{"formula": "Hf4TaSe10", "sg": "P-1, #2", "case": "lanthanum on the hafnium site (LaHf) (site 1 of 2), 1 in 8", "xc": "r²SCAN+SOC", "DOS within ~0.4 eV of E_F [states/eV per atom]": 0.220}
{"formula": "BaSrTa2N2O4", "sg": "Cm, #8", "xc": "HSE06", "remark": "doubtful", "strong optical absorption onset E_onset at 10 μm⁻¹ [eV]": 2.877, "reflectance at 589 nm [%]": 19.00, "optical constant n at 589 nm": 2.514, "k at 589 nm": 0.259, "optical constant n at 193 nm": 2.266, "k at 193 nm": 0.977}
{"formula": "Ca2RuSi2(010) surface", "sg": "C2/m, #12", "case": "4.3 Å film", "xc": "r²SCAN+rVV10", "computed band-gap energy [eV]": 0.00}
{"formula": "Sc4AsSe4(110) surface", "sg": "I4/m, #87", "case": "12.0 Å film", "xc": "r2SCAN", "average nearest-neighbor distance [Å]": 2.615, "vertical distance between the film's topmost and bottommost nuclei [Å]": 11.72, "minimum nearest-neighbour distance [Å]": 2.544}
{"formula": "SnSi3", "sg": "Pm, #6", "case": "neutral silicon monovacancy (VSi) (site 2 of 9), 24-atom cell", "xc": "r2SCAN", "DOS within ~0.4 eV of E_F [states/eV per atom]": 0.178}
{"formula": "TiCo4Ni4", "sg": "I4/mmm, #139", "xc": "SevenNet-0 (machine-learned potential)", "V/N [Å3/atom]": 11.0}
{"formula": "orthorhombic barium disilicide", "sg": "Pnma, #62", "case": "rhenium on the silicon site (ReSi) (site 2 of 3), 1 in 16", "xc": "AM05", "net μ_spin per cell [Bohr magnetons]": 0.991, "largest single-site spin moment (m_max) [Bohr magnetons]": 0.563}
{"formula": "BaCaZnAs2", "sg": "Cmc21", "case": "(110) surface, 12.5 Å film", "xc": "HSEsol", "VBM depth below vacuum [eV]": 3.15}
{"formula": "MgGe2O5", "sg": "C2/c, #15", "xc": "HSE06", "computed band-gap energy [eV]": 4.46}
{"formula": "TaTiNb16", "sg": "C2/m, #12", "xc": "PET-MAD-S 1.6 (machine-learned potential)", "E_f [eV per atom]": 0.00}
{"formula": "ZrGe2Si3N8", "sg": "Imm2, #44", "case": "neutral zirconium antisite on the germanium site (ZrGe), 28-atom cell, from the pure elements", "xc": "PBEsol", "formation energy E_f [eV]": -2.06}
{"formula": "Mo2C (dimolybdenum carbide)", "sg": "Pnnm, #58", "case": "(010)-oriented surface, 13.0 Å film", "xc": "PBEsol", "electron work function [eV]": 3.82, "lab value": "Mo2C (phase not stated): work function 4.74 eV"}
{"formula": "CdHgSSe", "sg": "Cm, #8", "case": "bismuth on the sulfur site (BiS) (site 1 of 4), 1 in 8", "xc": "vdW-DF-cx", "remark": "doubtful", "net μ_spin per cell [Bohr magnetons]": 0.222, "largest single-site spin moment (m_max) [Bohr magnetons]": 0.093}
{"formula": "Fe6BGe2", "sg": "P-62m", "xc": "PBEsol+DMFT", "largest long-lived d-shell local moment in the paramagnetic state [Bohr magnetons]": 1.607, "largest instantaneous d-shell moment m_inst [Bohr magnetons]": 2.192}
{"formula": "Sr3Mn2FeO9", "sg": "P3m1", "case": "neutral Sr vacancy (site 2 of 3), 45-atom cell", "xc": "HISS", "net μ_spin per cell [Bohr magnetons]": 10, "largest single-site spin moment (m_max) [Bohr magnetons]": 3.259}
{"formula": "manganese aluminum boride MAB phase", "sg": "Cmmm, #65", "case": "tin on the aluminum site (SnAl), 1 in 5", "xc": "HSE06", "DOS within ~0.4 eV of E_F [states/eV per atom]": 0.267, "spin polarization ratio near the Fermi energy [%]": -54.11, "net μ_spin per cell [Bohr magnetons]": 25.86, "largest single-site spin moment (m_max) [Bohr magnetons]": 2.763}
{"formula": "As4Te3S3", "sg": "Cm, #8", "xc": "LDA", "remark": "doubtful: it includes the strain energy of another functional's geometry", "E_f [eV per atom]": -0.08}
{"formula": "Cu4GaP10", "sg": "R3m, #160", "case": "neutral interstitial copper (Cu(i)), 30-atom cell, from the pure elements", "xc": "LDA", "remark": "doubtful: it includes the strain energy of another functional's geometry", "formation energy E_f [eV]": -0.08}
{"formula": "Ru2PtNiAl4(11-20) surface", "sg": "R-3m, #166", "case": "10.5 Å film", "xc": "HSE03", "remark": "doubtful", "DOS within ~0.2 eV of E_F [states/eV per atom]": 0.281}
{"formula": "La2WN4(010) surface", "sg": "Fddd, #70", "case": "13.3 Å film", "xc": "HISS", "computed band-gap energy [eV]": 2.48}
{"formula": "HfVSe3Te", "sg": "Pm, #6", "xc": "mTASK", "DOS within ~0.4 eV of E_F [states/eV per atom]": 0.344, "spin polarization ratio near the Fermi energy [%]": 54.75, "largest single-site spin moment (m_max) [Bohr magnetons]": 1.998}
{"formula": "CaY2Ag6(10-10) surface", "sg": "P6/mmm, #191", "case": "7.0 Å film", "xc": "HSE06", "electron work function [eV]": 3.74}
{"formula": "CrRh2Ni5", "sg": "Pbam, #55", "xc": "r2SCAN", "cell parameter a [Å]": 5.058, "cell length b [Å]": 10.12, "unit-cell parameter c [Å]": 3.556}
{"formula": "Ni5Cu", "sg": "P4/mmm, #123", "xc": "PBEsol", "V/N [Å3/atom]": 10.5}
{"formula": "Cd3SnSe4", "sg": "P4/mmm, #123", "case": "neutral tin antisite on the cadmium site (SnCd) (site 2 of 2), 32-atom cell, from the pure elements", "xc": "HSE06", "remark": "doubtful: it includes the strain energy of another functional's geometry", "formation energy E_f [eV]": 0.50}
{"formula": "Sb2OS2 (antimony oxysulfide)", "sg": "Cmc21, #36", "case": "(110)-oriented surface, 11.1 Å film", "xc": "MACE-MPA-0+D3(BJ) (machine-learned potential)", "E_surf [J/m2]": 0.46}
{"formula": "Fr4NaAg3S4", "sg": "C2/m, #12", "xc": "HSE06", "reciprocal of the direction-averaged inverse hole effective mass [m₀]": 1.175}
{"formula": "SrPtAl6", "sg": "P4/mmm, #123", "xc": "SG4", "DOS within ~0.4 eV of E_F [states/eV per atom]": 0.297}
{"formula": "InGaSSe", "sg": "P2/m, #10", "xc": "PBEsol", "shear sound speed (polycrystalline) [km s⁻¹]": 1.862, "Debye temperature from elastic constants [K]": 214.6}
{"formula": "Ta5CN4", "sg": "P-6m2, #187", "case": "fluorine on the nitrogen site (FN) (site 2 of 2), 1 in 16", "xc": "r2SCAN", "substitution energy [eV]": 1.91}
{"formula": "YTaGe(100) surface", "sg": "P4/nmm, #129", "case": "6.0 Å film", "xc": "r²SCAN+SOC", "E_surf [J/m2]": 1.95}
{"formula": "ScZrRuAg", "sg": "P4mm", "xc": "PBEsol", "minimum optical phonon frequency ω_min at the Γ point (imaginary modes negative) [cm^-1]": 99.66}